Simulation summary

* bilayer of α-In2Se3-type In2Te3 (fourfold side up) on α-In2Se3-type In2Te3 (fourfold side down) in AbBcA CaBbC stacking, sites lettered from the bottom, anions in capitals: optB86b-vdW (remark: not checked against measurements; a layer's own planes slip at some shifts, so it may keep its form only by symmetry) interlayer shear mode (SM) frequency for rigid layers 10.3 1/cm, out-of-plane rigid-layer mode frequency 19.5 1/cm